{"formula": "Ga4AlP3As2", "sg": "R3m", "case": "(11-20) surface, 5.9 Å film", "xc": "optB88-vdW", "electron affinity [eV]": 5.06}
{"formula": "La2AsP", "sg": "P4/mmm", "xc": "r2SCAN", "lattice constant a [Å]": 4.336, "lattice constant c [Å]": 6.133, "density [g/cm³]": 5.525, "mean distance to the nearest neighbour [Å]": 3.066, "mean distance from P to its 6 nearest neighbours [Å]": 3.066}
{"formula": "MnNiZn3Cd3", "sg": "Amm2, orthorhombic", "xc": "r2SCAN", "net moment [μB per atom]": 0.45}
{"formula": "Mn2Au9Ag", "sg": "P4/mmm, tetragonal", "case": "neutral Mn antisite on the Au site (site 1 of 4), 24-atom supercell, referenced to the pure elements", "xc": "PBEsol", "remark": "not the ground state", "defect formation energy [eV]": 0.06}
{"formula": "ordered PbS0.6Se0.2Te0.2", "sg": "Imm2, orthorhombic", "case": "neutral Pb monovacancy (site 1 of 5), 30-atom supercell, referenced to the pure elements", "xc": "HSE06", "remark": "doubtful: it includes the strain energy of another functional's geometry", "defect formation energy [eV]": 2.30}
{"formula": "Cd2SnO4", "sg": "Pbam", "case": "(010) surface, 9.9 Å film", "xc": "PBEsol", "electron affinity [eV]": 5.26}
{"formula": "YNi2Al2", "sg": "I4/mmm", "case": "(100) surface, 6.0 Å film", "xc": "r2SCAN", "remark": "doubtful", "density of states within about 0.2 eV of the Fermi level [states/eV per atom]": 0.719}
{"formula": "Zr3Pd4Sb4", "sg": "I-42m", "xc": "HSE06", "calculated widest gap near the Fermi level [eV]": 0.947, "calculated gap between filled and empty levels [eV]": 0.947}
{"formula": "AuAg2Sn", "sg": "I-4m2, tetragonal", "case": "Cu-on-Au substitution, 1 in every 8 substituted", "xc": "HSE06", "substitution energy [eV]": 0.40}
{"formula": "Ag2Zn3Ga2", "sg": "C2/m", "case": "(001) surface, 6.5 Å film", "xc": "r2SCAN", "density of states within about 0.2 eV of the Fermi level [states/eV per atom]": 0.302}
{"formula": "PbSnSSe(11-20) surface", "sg": "R3m, rhombohedral", "case": "10.5 Å thick film", "xc": "LDA", "remark": "doubtful: it includes the strain energy of another functional's geometry", "surface energy [J/m²]": 0.58}
{"formula": "HfZrMoZn", "sg": "P4mm, tetragonal", "case": "Nb-on-Zr substitution, 1 in every 8 substituted", "xc": "GAM", "density of states within about 0.4 eV of the Fermi level [states/eV per atom]": 0.872}